With PET-OMat-S+D3(BJ) (machine-learned potential), we obtain for a sheet of ZrS2 a heat of formation of -1.57 eV per atom.
Calculations on Li<sub>4</sub>Ag<sub>2</sub>BiSb in P-4m2, #115 (1 + 1 superlattice) with revTPSS (remark: doubtful: it includes the strain energy of another functional's geometry) yield a heat of formation of -0.39 eV per atom.